Computed values

## clean rutile SnO2(110), ordered monolayer of the alcohol C10H5F17O (R-OH → RO* + H*, R = 1H,1H,2H,2H-perfluorodecyl, H* on a surface anion)
optB88-vdW on rev-vdW-DF2 geometries results
remark: this kind of calculation missed its lab check; sensitive to the slab's thickness
coverage Γ of lowest E per molecule (tested at 1.86, 2.33 and 3.11): 1.86 molecules/nm²

## wurtzite GaN [P63mc], P on N's site next to a vacancy of N, charge -1, Cs symmetry
r2SCAN meta-GGA results
⟨d(P–Ga)⟩ over 4 Ga neighbors of the defect P: 2.246 angstrom
total spin moment m_spin: 0 μ_B

## NH2 adsorbed on the (211) face of rhodium after preadsorption of 1.7 C5H4CH3 groups per nm², slab cell with a surface area of 1.78 nm²
RPBE//rev-vdW-DF2 results
remark: the same calculation in rev-vdW-DF2 missed its lab check on clean surfaces; the layer has a lower arrangement that the search missed; the clean surface's cell may differ in width
ΔΔE_ads vs. clean surface (positive = weaker binding): 0.04 eV

## 3C-silicon carbide, nitrogen at an interstitial site, N↑ − N↓ equivalent to 0 μB at q = +1 and 1 μB at q = 0
HISS results
remark: the spin is unsure; such values missed their lab check
emission bandwidth at 0 K for electron capture by a center of charge +1: 0.53 eV
emission bandwidth at 0 K for hole capture by a center of charge 0: 0.50 eV